[rev-vdW-DF2//r2SCAN+rVV10] a-SiO2 (4.1 OH/nm²), reaction C11H19O2* + H* → Hthd at a full inhibitor layer of 2,2,6,6-tetramethyl-3,5-heptanedione (enol) (bound by Hthd + OH* → C11H19O2* + H2O; 1.4 per nm²), simulation cell cross-section 1.45 nm² (remark: r2SCAN+rVV10 missed its lab check on layers' densities and losses; one patch of a glass that a learned potential made; the reference surface relaxed to a lower form; the slab has a lower form): activation barrier = 2.20 eV, reaction energy (to the adsorbed products) = 2.04 eV, reaction energy (to the separated products) = 3.07 eV, desorption energy of the gaseous product = 1.03 eV
[rev-vdW-DF2//r2SCAN+rVV10] H-terminated Si(100)-(2×1), one H per surface dimer atom, reaction MoO2Cl2 → MoO2Cl* + Cl* (opening one of the surface's Si-Si bonds), simulation cell cross-section 1.18 nm² (remark: r2SCAN+rVV10 missed its lab check on barriers; a lower path may exist; a lower, reacted state exists; a spin crossing wasn't calculated; other bonds change too): activation barrier (from the adsorbed state) = 1.18 eV